Simulation summary

Calculations on Ba3TeO6 (barium orthotellurate) in R-3 with r²SCAN yield a static dielectric constant κ of 16.6.
Calculations on Tl4CaF6 in R-3 with r²SCAN yield a static dielectric constant κ of 15.8.
With r²SCAN, we obtain for ordered Zr0.5Ti0.5O2 in Pc a static dielectric constant κ of 56.3. As measured, Zr0.5Ti0.5O2 (Pbcn) has a static permittivity of 42 (microwave range).
Calculations on wurtzite lithium bromide with r²SCAN yield a static dielectric constant κ of 4.6. When LiBr (NaCl type, Fm-3m) is measured, the static permittivity is 13.2 (infrared reflectivity oscillator fit).
With r²SCAN+rVV10, we obtain for ZnIn2Se4 in I-4 a static dielectric constant κ of 10.2.
With r²SCAN, we obtain for YAc2ScO6 in R3 a static dielectric constant κ of 33.7.
Calculations on α-NaVO3 in C2/c with r²SCAN yield a static dielectric constant κ of 6.6. In the lab, NaVO3 (C2/c) shows a static permittivity of 17 (α, single crystal, along Z).
With r²SCAN, we obtain for Rb3LuF6 in C2/c a static dielectric constant κ of 11.5.
With r²SCAN, we obtain for Na5AgGe2S7 in C2/c a static dielectric constant κ of 9.9.
With r²SCAN+rVV10, we obtain for ZnIBr3 in Fddd a static dielectric constant κ of 7.9.
Calculations on MgBe2As2 in P-3m1 with r²SCAN yield a static dielectric constant κ of 17.9.
Calculations on Na4Cr2O8·3H2O in Fdd2 with r²SCAN yield a static dielectric constant κ of 6.2.